According to PET-OMat-S (machine-learned potential), MoSi7C8 [P3m1] has a V/N of 10.8 Å^3/atom.

According to r2SCAN, La2PAs [P4/mmm] has a V/N of 28.8 Å^3/atom.